[r2SCAN+rVV10] silver hexafluoroantimonate (110) [Ia3̄]/gallium arsenide (110) [F4̄3m]: work of separation W_sep = 0.416 J/m², shortest interatomic distance across the interface = 2.13 Å, interfacial dipole energy = 1.11 eV
[r²SCAN] HfTiN₂ (R3̄m, #166): theoretical density = 9.95 g/cc, formation energy with respect to competing phases = 41 meV atom⁻¹, E_coh = 7.05 eV/atom, density of states at the Fermi level = 0.39 per eV per atom